{"compound": "CuAl3", "space_group": "C2/m, #12", "method": "PET-MAD-S 1.6 (machine-learned potential)", "average volume per atom [A^3/atom]": 14.6}